With r2SCAN shifted to the HSE06 gap, we obtain for rhombohedral EuY(BO3)2 (R-3, #148) an ordinary refractive index at 589 nm of 1.85 and a refractive index n in the crystallographic c direction at λ = 589 nm of 1.75.
With r2SCAN+U shifted to the HSE06 gap, we obtain for hexagonal SrFe12O19 (P63/mmc, #194) an ordinary refractive index at 589 nm of 2.44 and a refractive index n in the crystallographic c direction at λ = 589 nm of 2.35.
With r2SCAN shifted to the HSE06 gap, we obtain for triclinic KLi2SnF8 (P-1, #2) a n(589 nm) at 25° from the b axis of 1.37, a principal index of refraction at λ = 589 nm with vibration direction 33° from c of 1.38 and an index of refraction at 589 nm along a principal axis tilted 34° from a of 1.53.
Calculations on CrV2S6 (P2/c) with r2SCAN+rVV10 shifted to the HSE06 gap yield a principal index of refraction at λ = 589 nm with vibration direction 44° from c of 3.26, a refractive index along the b axis at 589 nm of 3.26 and an index of refraction at 589 nm along a principal axis tilted 25° from a of 3.17.
With r2SCAN+rVV10 shifted to the HSE06 gap, we obtain for CsAgBr2 (Cmcm) a RI at 589 nm (along a) of 1.90, a refractive index along the b axis at 589 nm of 1.92 and a refractive index n in the crystallographic c direction at λ = 589 nm of 1.92.
With r2SCAN shifted to the HSE06 gap, we obtain for monoclinic Sr3Ce2PuN6 (C2/m, #12) a refractive index n for 589 nm light polarised almost normal to the a–b plane of 2.81, a refractive index along the b axis at 589 nm of 3.29 and an index of refraction at 589 nm along a principal axis tilted 7° from a of 3.59.
Calculations on triclinic Li6Cr2O7 (P-1, #2) with r2SCAN+U shifted to the HSE06 gap yield an index of refraction at 589 nm along a principal axis tilted 31° from a of 1.99, a n(589 nm) at 37° from the b axis of 2.16 and a principal index of refraction at λ = 589 nm with vibration direction 17° from c of 2.23.
With r2SCAN+rVV10 shifted to the HSE06 gap, we obtain for C14H30O22S2Zn (P-1) a n(589 nm) at 12° from the b axis of 1.51, an index of refraction at 589 nm along a principal axis tilted 22° from a of 1.74 and a principal index of refraction at λ = 589 nm with vibration direction 19° from c of 1.80.
Calculations on monoclinic CsTlZnCl4 (P21/m, #11) with r2SCAN+rVV10 shifted to the HSE06 gap yield a refractive index along the b axis at 589 nm of 1.83, a principal index of refraction at λ = 589 nm with vibration direction 10° from c of 1.86 and an index of refraction at 589 nm along a principal axis tilted 26° from a of 1.87.
Calculations on rhombohedral KVSe2 (R-3m, #166) with r2SCAN shifted to the HSE06 gap yield an ordinary refractive index at 589 nm of 3.05 and a refractive index n in the crystallographic c direction at λ = 589 nm of 2.42.
With r2SCAN shifted to the HSE06 gap, we obtain for orthorhombic La4FeSb2S10 (Pbcm, #57) a RI at 589 nm (along a) of 2.88, a refractive index along the b axis at 589 nm of 2.84 and a refractive index n in the crystallographic c direction at λ = 589 nm of 3.32.
With r2SCAN+rVV10 shifted to the HSE06 gap, we obtain for C15H15F3O (P21) an index of refraction at 589 nm along a principal axis tilted 18° from a of 1.57, a refractive index along the b axis at 589 nm of 1.72 and a principal index of refraction at λ = 589 nm with vibration direction 41° from c of 1.78.
Calculations on monoclinic K2Sc2SnS6 (C2/m, #12) with r2SCAN+rVV10 shifted to the HSE06 gap yield a refractive index along c* at a wavelength of 589 nm of 2.26, a refractive index along the b axis at 589 nm of 2.59 and a RI at 589 nm (along a) of 2.60.
Calculations on monoclinic C2H5N3S2 (P21, #4) with r2SCAN+rVV10 shifted to the HSE06 gap yield an index of refraction at 589 nm along a principal axis tilted 34° from a of 1.74, a principal index of refraction at λ = 589 nm with vibration direction 35° from c of 2.11 and a refractive index along the b axis at 589 nm of 2.29.
Calculations on rhombohedral ZrSe2 (R-3m, #166) with r2SCAN+rVV10 shifted to the HSE06 gap yield an ordinary refractive index at 589 nm of 4.57 and a refractive index n in the crystallographic c direction at λ = 589 nm of 3.44.
Calculations on monoclinic C22H18O6 (C2, #5) with r2SCAN+rVV10 shifted to the HSE06 gap yield a refractive index along the b axis at 589 nm of 1.66, an index of refraction at 589 nm along a principal axis tilted 9° from a of 1.97 and a refractive index n for 589 nm light polarised almost normal to the a–b plane of 2.15.
With r2SCAN shifted to the HSE06 gap with spin–orbit coupling, we obtain for monoclinic RbAuZrTe3 (P21/m, #11) an index of refraction at 589 nm along a principal axis tilted 8° from a of 3.19, a refractive index along the b axis at 589 nm of 3.44 and a refractive index n for 589 nm light polarised almost normal to the a–b plane of 3.94.
Calculations on trigonal RbCuGa2Cl8 (P-3, #147) with r2SCAN+rVV10 shifted to the HSE06 gap yield an ordinary refractive index at 589 nm of 1.81 and a refractive index n in the crystallographic c direction at λ = 589 nm of 1.79.
With r2SCAN shifted to the HSE06 gap, we obtain for monoclinic NaCdZr2F11 (C2/m, #12) a refractive index n in the crystallographic c direction at λ = 589 nm of 1.46, a refractive index along the b axis at 589 nm of 1.48 and a RI (589 nm, ⊥ bc plane) of 1.49.
Calculations on rhombohedral Li2PbVCl6 (R3, #146) with r2SCAN+U shifted to the HSE06 gap yield an ordinary refractive index at 589 nm of 1.93 and a refractive index n in the crystallographic c direction at λ = 589 nm of 1.92.
Calculations on KMgMnCl6 (C2/c) with r2SCAN+U+rVV10 shifted to the HSE06 gap yield an index of refraction at 589 nm along a principal axis tilted 31° from a of 1.60, a principal index of refraction at λ = 589 nm with vibration direction 33° from c of 1.89 and a refractive index along the b axis at 589 nm of 1.95.
With r2SCAN+U shifted to the HSE06 gap, we obtain for NaTi2(P2O7)2 (P1) a principal index of refraction at λ = 589 nm with vibration direction 40° from c of 1.60, a n(589 nm) at 37° from the b axis of 1.66 and an index of refraction at 589 nm along a principal axis tilted 35° from a of 1.76.
With r2SCAN shifted to the HSE06 gap, we obtain for tetragonal LaBiCu2O2Se2 (P4mm, #99) an ordinary refractive index at 589 nm of 3.26 and a refractive index n in the crystallographic c direction at λ = 589 nm of 3.24.
Calculations on triclinic Gd2Mo4O15 (P-1, #2) with r2SCAN shifted to the HSE06 gap yield a n(589 nm) at 59° from the b axis of 2.09, a principal index of refraction at λ = 589 nm with vibration direction 25° from c of 2.13 and an index of refraction at 589 nm along a principal axis tilted 26° from a of 2.15.
With r2SCAN+rVV10 shifted to the HSE06 gap, we obtain for triclinic ZnInF5·7H2O (P-1, #2) a n(589 nm) at 28° from the b axis of 1.44, a principal index of refraction at λ = 589 nm with vibration direction 40° from c of 1.44 and an index of refraction at 589 nm along a principal axis tilted 23° from a of 1.46.
Calculations on hexagonal WMo2Se2S4 (P-6m2, #187) with r2SCAN+rVV10 shifted to the HSE06 gap yield an ordinary refractive index at 589 nm of 4.64 and a refractive index n in the crystallographic c direction at λ = 589 nm of 3.19.
Calculations on triclinic Y(HSO4)3·H2O (P-1, #2) with r2SCAN shifted to the HSE06 gap yield a n(589 nm) at 27° from the b axis of 1.56, an index of refraction at 589 nm along a principal axis tilted 44° from a of 1.58 and a principal index of refraction at λ = 589 nm with vibration direction 21° from c of 1.60.
With r2SCAN shifted to the HSE06 gap, we obtain for Li4InTcO6 (C2) an index of refraction at 589 nm along a principal axis tilted 28° from a of 2.86, a n(589 nm) at 35° from the b axis of 0.78 and a principal index of refraction at λ = 589 nm with vibration direction 36° from c of 1.42.
Calculations on triclinic C14H14MnN10 (P-1, #2) with r2SCAN+rVV10 shifted to the HSE06 gap yield a principal index of refraction at λ = 589 nm with vibration direction 40° from c of 1.76, a n(589 nm) at 23° from the b axis of 1.84 and an index of refraction at 589 nm along a principal axis tilted 54° from a of 2.36.
With r2SCAN shifted to the HSE06 gap, we obtain for CsPu(SO4)2 (P-1) an index of refraction at 589 nm along a principal axis tilted 11° from a of 1.58, a n(589 nm) at 28° from the b axis of 1.59 and a principal index of refraction at λ = 589 nm with vibration direction 19° from c of 1.60.
Calculations on hexagonal Mn4SiO7 (P63, #173) with r2SCAN+U shifted to the HSE06 gap yield an ordinary refractive index at 589 nm of 2.45 and a refractive index n in the crystallographic c direction at λ = 589 nm of 2.91. When Mn4SiO7 (welinite) is measured, the refractive index is 1.864 (at 589 nm, in the basal plane) and the refractive index is 1.88 (at 589 nm, along c).
Calculations on rhombohedral Ba8RhP3Br4 (R-3m, #166) with r2SCAN+rVV10 shifted to the HSE06 gap yield an ordinary refractive index at 589 nm of 3.65 and a refractive index n in the crystallographic c direction at λ = 589 nm of 3.39.